Simulation summary

We ran hybrid DFT (HSE06) on Ti3GaC (space group Pm-3m) (+3% biaxial strain in the (001) plane) and found that its density of states within about 0.2 eV of the Fermi level is 0.498 states/eV per atom, its energy relative to the unstrained cell is 29.47 meV/atom and its mean in-plane stress, positive in tension is 10.46 GPa.
We ran DFT (PBEsol) on Sr3NbFe2S9 (space group P-3m1) (remark: without LO-TO splitting) and found that its highest zone-center phonon frequency is 429 cm-1.